Cu4TiTe4 (space group I-42m, #121) was studied in r²SCAN, where its atomic volume equals 23.8 Å3/atom.